DFT results

- copper(II) molybdate-III: derived from Berry phases for the Born charges (r2SCAN+U) max. principal BEC of Mo 7.53 e
- CuMo$_{2}$O$_{7}$ [P2/c, No. 13]: derived from Berry phases for the Born charges (r2SCAN+U) max. principal BEC of Mo 6.79 e
- beta-ferrous molybdate: derived from Berry phases for the Born charges (r2SCAN+U) max. principal BEC of Mo 4.77 e
- LiGdMo2O8 [I-4]: derived from Berry phases for the Born charges (r2SCAN+U) max. principal BEC of Mo 5.80 e
- CaMo2O4 [Fd-3m]: derived from Berry phases for the Born charges (r2SCAN+U) max. principal BEC of Mo 4.70 e
- TlGdMo$_{2}$O$_{8}$ [Pbcn, No. 60]: derived from Berry phases for the Born charges (r2SCAN+U) max. principal BEC of Mo 5.26 e